gas-phase reaction Ru(C2H5)Cp(CO) + C6H5OH → RuH(OC6H5)(C2H5)Cp(CO), second reactant: a molecular model of a phenolic hydroxyl; surface modeled: an oxidised carbon mask, or a resist by transition-state theory with Eckart tunneling on PW6B95-D3(BJ)//ωB97X-D3(BJ) (remark: not checked against measurements) → log10 of the rate constant in cm³ molecule⁻¹ s⁻¹ (100 °C, high-pressure limit) -28.1, log10 of the rate constant in cm³ molecule⁻¹ s⁻¹ (200 °C, high-pressure limit) -25.6, log10 of the rate constant in cm³ molecule⁻¹ s⁻¹ (300 °C, high-pressure limit) -23.9, log10 of the rate constant in cm³ molecule⁻¹ s⁻¹ (400 °C, high-pressure limit) -22.7
the gas-phase ligand exchange Pt(CH3)2(cod) + AlH3 → PtH(CH3)(cod) + AlH2(CH3), cod: 1,5-cyclooctadiene by transition-state theory with Eckart tunneling on ωB97M-V//ωB97X-D3(BJ) (remark: not checked against measurements; one step's saddle wasn't found in DFT; overstated, as the saddle lies below the reactants) → log10 of the rate constant in cm³ molecule⁻¹ s⁻¹ (100 °C, high-pressure limit) -9.4, log10 of the rate constant in cm³ molecule⁻¹ s⁻¹ (200 °C, high-pressure limit) -9.4, log10 of the rate constant in cm³ molecule⁻¹ s⁻¹ (300 °C, high-pressure limit) -9.8, log10 of the rate constant in cm³ molecule⁻¹ s⁻¹ (400 °C, high-pressure limit) -10.3
vapor-phase ligand metathesis of InCl3 with SiH2Cl2 giving InHCl2 and SiHCl3 by transition-state theory with Eckart tunneling on PBE0-D3(BJ)//ωB97X-D3(BJ) (remark: not checked against measurements) → log10 of the rate constant in cm³ molecule⁻¹ s⁻¹ (100 °C, high-pressure limit) -23.2, log10 of the rate constant in cm³ molecule⁻¹ s⁻¹ (200 °C, high-pressure limit) -21.4, log10 of the rate constant in cm³ molecule⁻¹ s⁻¹ (300 °C, high-pressure limit) -20.2, log10 of the rate constant in cm³ molecule⁻¹ s⁻¹ (400 °C, high-pressure limit) -19.4
vapor-phase conversion of SiHCl3 and SiCl3 into SiHCl2 and SiCl4 by an abstraction mechanism by transition-state theory with Eckart tunneling on ωB97M-V//ωB97X-D3(BJ) → log10 of the rate constant in cm³ molecule⁻¹ s⁻¹ (100 °C, high-pressure limit) -24.4, log10 of the rate constant in cm³ molecule⁻¹ s⁻¹ (200 °C, high-pressure limit) -22.2, log10 of the rate constant in cm³ molecule⁻¹ s⁻¹ (300 °C, high-pressure limit) -20.8, log10 of the rate constant in cm³ molecule⁻¹ s⁻¹ (400 °C, high-pressure limit) -19.7
addition reaction MoO2Br2 + H2 → Mo(OH)2Br2 in the gas phase by transition-state theory with Eckart tunneling on r2SCAN-D4//ωB97X-D3(BJ) (remark: not checked against measurements; needs a change of spin, so may be far slower; may be far slower at low pressure; a path in another spin may be far faster) → log10 of the rate constant in cm³ molecule⁻¹ s⁻¹ (100 °C, singlet path, high-pressure limit) -38.3, log10 of the rate constant in cm³ molecule⁻¹ s⁻¹ (200 °C, singlet path, high-pressure limit) -33.7, log10 of the rate constant in cm³ molecule⁻¹ s⁻¹ (300 °C, singlet path, high-pressure limit) -30.2, log10 of the rate constant in cm³ molecule⁻¹ s⁻¹ (400 °C, singlet path, high-pressure limit) -27.7
the gas-phase reaction MoH2Cp2 + SiH3NHSiH3 → MoH(N(SiH3)2)Cp2 + H2, second reactant: a molecular model of an imide bridge; surface modeled: silicon nitride by transition-state theory with Eckart tunneling on ωB97M-V//ωB97X-D3(BJ) (remark: not checked against measurements) → log10 of the rate constant in cm³ molecule⁻¹ s⁻¹ (100 °C, high-pressure limit) -47.1, log10 of the rate constant in cm³ molecule⁻¹ s⁻¹ (200 °C, high-pressure limit) -40.3, log10 of the rate constant in cm³ molecule⁻¹ s⁻¹ (300 °C, high-pressure limit) -35.8, log10 of the rate constant in cm³ molecule⁻¹ s⁻¹ (400 °C, high-pressure limit) -32.6
gas-phase oxidative-addition pathway from RhCl(CO)2 + N2H4 to Rh(NH2)2Cl(CO)2 by transition-state theory with Eckart tunneling on r2SCAN-D4//ωB97X-D3(BJ) (remark: the same calculation in ωB97M-V missed its lab check on rates; spin-contaminated; may be far slower at low pressure; the pair may be trapped as a complex) → log10 of the rate constant in cm³ molecule⁻¹ s⁻¹ (100 °C, high-pressure limit) -17.1, log10 of the rate constant in cm³ molecule⁻¹ s⁻¹ (200 °C, high-pressure limit) -16.5, log10 of the rate constant in cm³ molecule⁻¹ s⁻¹ (300 °C, high-pressure limit) -16.1, log10 of the rate constant in cm³ molecule⁻¹ s⁻¹ (400 °C, high-pressure limit) -15.8
the gas-phase ligand exchange NbCl5 + SiH2I2 → NbCl4I + SiH2ClI by transition-state theory with Eckart tunneling on CCSD(T)//ωB97X-D3(BJ) (remark: not checked against measurements; its basis overbinds saddles with such heavy atoms, so the barrier is probably too low) → log10 of the rate constant in cm³ molecule⁻¹ s⁻¹ (100 °C, high-pressure limit) -24.3, log10 of the rate constant in cm³ molecule⁻¹ s⁻¹ (200 °C, high-pressure limit) -22.4, log10 of the rate constant in cm³ molecule⁻¹ s⁻¹ (300 °C, high-pressure limit) -21.2, log10 of the rate constant in cm³ molecule⁻¹ s⁻¹ (400 °C, high-pressure limit) -20.3
gas-phase reaction Ru(C2H5)Cp(CO) + Si(OH)(NH2)3 → RuH(OSi(NH2)3)(C2H5)Cp(CO), second reactant: a molecular model of a silanol on nitride; surface modeled: silicon nitride by transition-state theory with Eckart tunneling on PBE0-D3(BJ)//ωB97X-D3(BJ) (remark: not checked against measurements) → log10 of the rate constant in cm³ molecule⁻¹ s⁻¹ (100 °C, high-pressure limit) -27.8, log10 of the rate constant in cm³ molecule⁻¹ s⁻¹ (200 °C, high-pressure limit) -25.4, log10 of the rate constant in cm³ molecule⁻¹ s⁻¹ (300 °C, high-pressure limit) -23.8, log10 of the rate constant in cm³ molecule⁻¹ s⁻¹ (400 °C, high-pressure limit) -22.6
addition reaction MoO2I2 + HI → MoO(OH)I3 in the gas phase by transition-state theory with Eckart tunneling on CCSD(T)//ωB97X-D3(BJ) (remark: not checked against measurements; part of the path wasn't followed, so the barrier may be higher; may be far slower at low pressure; its basis overbinds saddles with such heavy atoms, so the barrier is probably too low) → log10 of the rate constant in cm³ molecule⁻¹ s⁻¹ (100 °C, high-pressure limit) -21.9, log10 of the rate constant in cm³ molecule⁻¹ s⁻¹ (200 °C, high-pressure limit) -20.3, log10 of the rate constant in cm³ molecule⁻¹ s⁻¹ (300 °C, high-pressure limit) -19.2, log10 of the rate constant in cm³ molecule⁻¹ s⁻¹ (400 °C, high-pressure limit) -18.3
gas-phase reaction Si(CH3)3(NHSi(CH3)3) + Si(OH)(NH2)3 → Si(CH3)3(OSi(NH2)3) + Si(CH3)3(NH2), second reactant: a molecular model of a silanol on nitride; surface modeled: silicon nitride by transition-state theory with Eckart tunneling on PW6B95-D3(BJ)//ωB97X-D3(BJ) (remark: not checked against measurements) → log10 of the rate constant in cm³ molecule⁻¹ s⁻¹ (100 °C, high-pressure limit) -29.5, log10 of the rate constant in cm³ molecule⁻¹ s⁻¹ (200 °C, high-pressure limit) -27.0, log10 of the rate constant in cm³ molecule⁻¹ s⁻¹ (300 °C, high-pressure limit) -25.3, log10 of the rate constant in cm³ molecule⁻¹ s⁻¹ (400 °C, high-pressure limit) -24.2
gas-phase abstraction Al(CH3CH(CH3)O)(CH3)2 + CH3 → Al(CH3C(CH3)O)(CH3)2 + CH4 by transition-state theory with Eckart tunneling on PBE0-D3(BJ)//ωB97X-D3(BJ) → log10 of the rate constant in cm³ molecule⁻¹ s⁻¹ (100 °C, high-pressure limit) -15.2, log10 of the rate constant in cm³ molecule⁻¹ s⁻¹ (200 °C, high-pressure limit) -14.8, log10 of the rate constant in cm³ molecule⁻¹ s⁻¹ (300 °C, high-pressure limit) -14.5, log10 of the rate constant in cm³ molecule⁻¹ s⁻¹ (400 °C, high-pressure limit) -14.2
gas-phase ligand exchange MoH2Cp2 + Al(CH3)3 → MoH(CH3)Cp2 + AlH(CH3)2 by transition-state theory with Eckart tunneling on r2SCAN-D4//ωB97X-D3(BJ) (remark: not checked against measurements) → log10 of the rate constant in cm³ molecule⁻¹ s⁻¹ (100 °C, high-pressure limit) -34.9, log10 of the rate constant in cm³ molecule⁻¹ s⁻¹ (200 °C, high-pressure limit) -30.8, log10 of the rate constant in cm³ molecule⁻¹ s⁻¹ (300 °C, high-pressure limit) -28.1, log10 of the rate constant in cm³ molecule⁻¹ s⁻¹ (400 °C, high-pressure limit) -26.2
gas-phase reaction Ru(cyclo[CHCHCHCHN])(EtCp) + C6H5OH → Ru(OC6H5)(EtCp) + cyclo[CHCHCHCHNH], second reactant: a molecular model of a phenolic hydroxyl; surface modeled: an oxidised carbon mask, or a resist by transition-state theory with Eckart tunneling on ωB97M-V//ωB97X-D3(BJ) (remark: not checked against measurements) → log10 of the rate constant in cm³ molecule⁻¹ s⁻¹ (100 °C, high-pressure limit) -28.7, log10 of the rate constant in cm³ molecule⁻¹ s⁻¹ (200 °C, high-pressure limit) -26.0, log10 of the rate constant in cm³ molecule⁻¹ s⁻¹ (300 °C, high-pressure limit) -24.2, log10 of the rate constant in cm³ molecule⁻¹ s⁻¹ (400 °C, high-pressure limit) -22.9
the gas-phase oxidative addition PtCl2(CO) + H2 → PtH2Cl2(CO) by transition-state theory with Eckart tunneling on PBE0-D3(BJ)//ωB97X-D3(BJ) (remark: the same calculation in ωB97M-V missed its lab check on rates; overstated, as the saddle lies below the reactants; may be far slower at low pressure) → log10 of the rate constant in cm³ molecule⁻¹ s⁻¹ (100 °C, high-pressure limit) -11.5, log10 of the rate constant in cm³ molecule⁻¹ s⁻¹ (200 °C, high-pressure limit) -11.5, log10 of the rate constant in cm³ molecule⁻¹ s⁻¹ (300 °C, high-pressure limit) -11.4, log10 of the rate constant in cm³ molecule⁻¹ s⁻¹ (400 °C, high-pressure limit) -11.4
homogeneous gas-phase protolytic reaction between Al(CH3)2Cl and HI producing Al(CH3)ClI and CH4 by transition-state theory with Eckart tunneling on ωB97M-V//ωB97X-D3(BJ) (remark: this method missed its lab check on rates) → log10 of the rate constant in cm³ molecule⁻¹ s⁻¹ (100 °C, high-pressure limit) -16.5, log10 of the rate constant in cm³ molecule⁻¹ s⁻¹ (200 °C, high-pressure limit) -15.8, log10 of the rate constant in cm³ molecule⁻¹ s⁻¹ (300 °C, high-pressure limit) -15.3, log10 of the rate constant in cm³ molecule⁻¹ s⁻¹ (400 °C, high-pressure limit) -14.9
gas-phase reaction CoCp(CO) + Si(OH)(NH2)3 → CoH(OSi(NH2)3)Cp(CO), second reactant: a molecular model of a silanol on nitride; surface modeled: silicon nitride by transition-state theory with Eckart tunneling on ωB97M-V//ωB97X-D3(BJ) (remark: not checked against measurements; needs a change of spin, so may be far slower) → log10 of the rate constant in cm³ molecule⁻¹ s⁻¹ (100 °C, singlet path, high-pressure limit) -30.3, log10 of the rate constant in cm³ molecule⁻¹ s⁻¹ (200 °C, singlet path, high-pressure limit) -27.5, log10 of the rate constant in cm³ molecule⁻¹ s⁻¹ (300 °C, singlet path, high-pressure limit) -25.7, log10 of the rate constant in cm³ molecule⁻¹ s⁻¹ (400 °C, singlet path, high-pressure limit) -24.3
the gas-phase protolysis Rh(cod)Cp + HI → Rh(cod)I + CpH, cod: 1,5-cyclooctadiene by transition-state theory with Eckart tunneling on r2SCAN-D4//ωB97X-D3(BJ) (remark: the same calculation in ωB97M-V missed its lab check on rates) → log10 of the rate constant in cm³ molecule⁻¹ s⁻¹ (100 °C, high-pressure limit) -18.0, log10 of the rate constant in cm³ molecule⁻¹ s⁻¹ (200 °C, high-pressure limit) -17.1, log10 of the rate constant in cm³ molecule⁻¹ s⁻¹ (300 °C, high-pressure limit) -16.5, log10 of the rate constant in cm³ molecule⁻¹ s⁻¹ (400 °C, high-pressure limit) -16.1
vapor-phase ligand metathesis of MoI4 with Si2H6 giving MoHI3 and SiH3SiH2I by transition-state theory with Eckart tunneling on PW6B95-D3(BJ)//ωB97X-D3(BJ) (ωB97X-V for some structures) (remark: not checked against measurements) → log10 of the rate constant in cm³ molecule⁻¹ s⁻¹ (100 °C, high-pressure limit) -22.8, log10 of the rate constant in cm³ molecule⁻¹ s⁻¹ (200 °C, high-pressure limit) -21.0, log10 of the rate constant in cm³ molecule⁻¹ s⁻¹ (300 °C, high-pressure limit) -19.8, log10 of the rate constant in cm³ molecule⁻¹ s⁻¹ (400 °C, high-pressure limit) -18.9
insertion channel of the gas-phase SiH2 + SiH(CH3)3 reaction leading to CH3SiH2SiH(CH3)CH3 by transition-state theory with Eckart tunneling on r2SCAN-D4//ωB97X-D3(BJ) (remark: the same calculation in ωB97M-V missed its lab check on rates; may be far slower at low pressure) → log10 of the rate constant in cm³ molecule⁻¹ s⁻¹ (100 °C, high-pressure limit) -16.3, log10 of the rate constant in cm³ molecule⁻¹ s⁻¹ (200 °C, high-pressure limit) -15.8, log10 of the rate constant in cm³ molecule⁻¹ s⁻¹ (300 °C, high-pressure limit) -15.4, log10 of the rate constant in cm³ molecule⁻¹ s⁻¹ (400 °C, high-pressure limit) -15.1
vapor-phase ligand metathesis of Zn(C2H5)2 with Si2H6 giving ZnH(C2H5) and CH3CH2SiH2SiH3 by transition-state theory with Eckart tunneling on PW6B95-D3(BJ)//ωB97X-D3(BJ) (remark: not checked against measurements) → log10 of the rate constant in cm³ molecule⁻¹ s⁻¹ (100 °C, high-pressure limit) -31.4, log10 of the rate constant in cm³ molecule⁻¹ s⁻¹ (200 °C, high-pressure limit) -28.0, log10 of the rate constant in cm³ molecule⁻¹ s⁻¹ (300 °C, high-pressure limit) -25.7, log10 of the rate constant in cm³ molecule⁻¹ s⁻¹ (400 °C, high-pressure limit) -24.1
reaction of HfI4 with SiH4 to form Hf(SiH3)I3 and HI in the gas phase by transition-state theory with Eckart tunneling on ωB97M-V//ωB97X-D3(BJ) (remark: not checked against measurements) → log10 of the rate constant in cm³ molecule⁻¹ s⁻¹ (100 °C, high-pressure limit) -40.2, log10 of the rate constant in cm³ molecule⁻¹ s⁻¹ (200 °C, high-pressure limit) -34.2, log10 of the rate constant in cm³ molecule⁻¹ s⁻¹ (300 °C, high-pressure limit) -30.3, log10 of the rate constant in cm³ molecule⁻¹ s⁻¹ (400 °C, high-pressure limit) -27.4
the gas-phase oxidative addition Co(CH2CHCH2)(CO)2 + H2O → CoH(CH2CHCH2)(OH)(CO)2 by transition-state theory with Eckart tunneling on PBE0-D3(BJ)//ωB97X-D3(BJ) (remark: the same calculation in ωB97M-V missed its lab check on rates; may be far slower at low pressure) → log10 of the rate constant in cm³ molecule⁻¹ s⁻¹ (100 °C, high-pressure limit) -35.6, log10 of the rate constant in cm³ molecule⁻¹ s⁻¹ (200 °C, high-pressure limit) -30.9, log10 of the rate constant in cm³ molecule⁻¹ s⁻¹ (300 °C, high-pressure limit) -27.8, log10 of the rate constant in cm³ molecule⁻¹ s⁻¹ (400 °C, high-pressure limit) -25.6
vapor-phase ligand metathesis of WOCl4 with SiH2Cl2 giving WH(O)Cl3 and SiHCl3 by transition-state theory with Eckart tunneling on r2SCAN-D4//ωB97X-D3(BJ) (remark: not checked against measurements) → log10 of the rate constant in cm³ molecule⁻¹ s⁻¹ (100 °C, high-pressure limit) -26.1, log10 of the rate constant in cm³ molecule⁻¹ s⁻¹ (200 °C, high-pressure limit) -23.8, log10 of the rate constant in cm³ molecule⁻¹ s⁻¹ (300 °C, high-pressure limit) -22.3, log10 of the rate constant in cm³ molecule⁻¹ s⁻¹ (400 °C, high-pressure limit) -21.2